DFT results

Q: What does PBEsol+D3 give for BSi2P (space group I-42d) (P = 6 GPa)?
A: The calculated smallest direct gap is 0.188 eV.

Task: estimate the SevenNet-l3i5 (machine-learned potential) result for NiZnAs (space group P4/nmm).
Answer: volume 14.8 Å³/atom

Q: What does r2SCAN give for Ba2V3O9 (space group P2_1) ((001) in-plane biaxial strain of +1%)?
A: The net moment is 0.07 μB/atom.

Task: estimate the SevenNet-0 (machine-learned potential) result for Ba2ZrTaO6 (space group Fm-3m).
Answer: lowest optical phonon at the zone centre (negative if imaginary) 89.66 cm⁻¹

Q: What does PET-OMAD-S+D3(BJ) (machine-learned potential) give for SnPbS4 (space group P3m1) (1/1 SL)?
A: The mean lattice thermal conductivity at 300 K is 4.971 W/(m K), the lattice thermal conductivity across the c axis at 300 K is 6.979 W/(m K), the lattice thermal conductivity along the c axis at 300 K is 0.955 W/(m K) and the mean lattice thermal conductivity at 300 K with a single isotope of each element is 5.047 W/(m K).

Task: estimate the HSE06+D3(BJ) result for Hf2TiSe4S2 (space group C2/m) (remark: doubtful: it includes the strain energy of another functional's geometry).
Answer: energy of formation -1.54 eV/atom

Task: estimate the PET-OMat-S (machine-learned potential) result for Cu2Te (space group P4_32_12).
Answer: volume 19.4 Å³/atom

Task: estimate the PET-OMat-S (machine-learned potential) result for TaPt (space group Cmcm).
Answer: energy of formation -0.59 eV/atom